With PET-MAD-S 1.6 (machine-learned potential), we obtain for PdZr2 (I4/mcm) an elastic constant C44 of 30.67 GPa, a Poisson's ratio (Hill) of 0.401, an aggregate compressional wave velocity VP of 4.326 km/s, a S-wave velocity of the polycrystalline material of 1.756 km/s and a Debye temperature derived from elastic moduli of 217.0 K. Calculations on intermetallic SrAg2GaAl (Imm2, No. 44) with rev-vdW-DF2 yield an electronic DOS in a window of about ±0.2 eV centered on the Fermi energy of 0.481 states/eV per atom. Calculations on ordered ZnS0.2Te0.8 (R3m, No. 160) with PET-MAD-S 1.6 (machine-learned potential) yield a Hill shear modulus of 25.83 GPa, a VRH Young's modulus of 66.26 GPa, an elastic constant C11 of 88.97 GPa, an elastic constant C12 of 33.33 GPa, an elastic constant C13 of 28.19 GPa and an elastic constant C33 of 99.77 GPa. With rMS-RPBEl, we obtain for KCa2InBr6 (potassium calcium indium bromide) (R3, No. 146) a calculated direct gap Eg,dir of 4.100 eV.